Calculations on a (110)-oriented A15 Nb3Te surface (Te termination above Nb and, on the other side, Nb termination above Nb and Nb) with r2SCAN meta-GGA yield an average surface energy of 1.64 J/m² and a mean direction-averaged surface stress (tensile positive) of 2.7 N/m.